Computed values

With r²SCAN, we obtain for Sc-doped InP (F-43m, 3.1×10²⁰ cm⁻³, 1.56% of In sites substituted) (periodic array of neutral dopants, at the undoped r2SCAN+rVV10 lattice) (remark: not checked against measurements) a mean lattice strain Δa/a on cell relaxation of 0.013 %, a linear lattice strain per unit dopant concentration of 0.42 Å3 and a calculated band gap change due to dopant-induced lattice strain alone of -0.002 eV. With rev-vdW-DF2 on r2SCAN+rVV10 geometries, we obtain for one Cl atom on free-standing monolayer 1H-WS2 with two S vacancies, one in each face and as close as they can be (where it lands) a net spin moment of 1 μB.